Crystal & Space group & Case & Theory & Remark & Result \\
\hline
beta-Si$_3$N$_4$ & - & Re incorporated on the Si sublattice, N↑ − N↓ equivalent to 1 μB at q = +2 and 2 μB at q = +1 & HISS & such values missed their lab check & relaxation energy (charge +2, from the geometry of charge +1) 0.85 eV; Huang Rhys factor (charge +2, from the geometry of charge +1) 19; effective phonon energy (charge +2, along the +2/+1 configuration coordinate) 37 meV; relaxation energy (charge +1, from the geometry of charge +2) 0.86 eV; Huang Rhys factor (charge +1, from the geometry of charge +2) 19; effective phonon energy (charge +1, along the +2/+1 configuration coordinate) 37 meV \\
wurtzite GaN & P63mc & Nb on Ga's site, net spin 0 μB at charge +2 and 1 μB at charge +1 & HISS & such values missed their lab check & relaxation energy (charge +2, from the geometry of charge +1) 0.75 eV; Huang Rhys factor (charge +2, from the geometry of charge +1) 13; effective phonon energy (charge +2, along the +2/+1 configuration coordinate) 53 meV; relaxation energy (charge +1, from the geometry of charge +2) 0.73 eV; Huang Rhys factor (charge +1, from the geometry of charge +2) 13; effective phonon energy (charge +1, along the +2/+1 configuration coordinate) 50 meV \\
monoclinic HfO$_2$ & P2$_1$/c & Co incorporated on the Hf sublattice, N↑ − N↓ equivalent to 4 μB at q = -1 and 3 μB at q = -2 & DD-r2SCAN & such values missed their lab check & relaxation energy (charge -1, from the geometry of charge -2) 0.99 eV; Huang Rhys factor (charge -1, from the geometry of charge -2) 21; effective phonon energy (charge -1, along the -1/-2 configuration coordinate) 41 meV; relaxation energy (charge -2, from the geometry of charge -1) 1.05 eV; Huang Rhys factor (charge -2, from the geometry of charge -1) 23; effective phonon energy (charge -2, along the -1/-2 configuration coordinate) 39 meV \\
diamond cubic Si & Fd-3m & S on Si's site next to interstitial Cl, net spin 0 μB at charge +1 and 1 μB at charge 0 & HISS & it has rearranged away from the named sites; such values missed their lab check & relaxation energy (charge +1, from the geometry of charge 0) 0.46 eV \\
α-quartz SiO$_2$ & - & Os incorporated on the Si sublattice, total spin moment of 0 μB in the 0 charge state and 1 μB in the -1 charge state, with a metastable structure in the -1 charge state & DFT (r2SCAN) & the spin is unsure; a lower electronic state was found; such values missed their lab check & relaxation energy (charge 0, from the geometry of charge -1) 1.90 eV; Huang Rhys factor (charge 0, from the geometry of charge -1) 81; effective phonon energy (charge 0, along the 0/-1 configuration coordinate) 20 meV; relaxation energy (charge -1, from the geometry of charge 0) 1.59 eV; Huang Rhys factor (charge -1, from the geometry of charge 0) 52; effective phonon energy (charge -1, along the 0/-1 configuration coordinate) 26 meV \\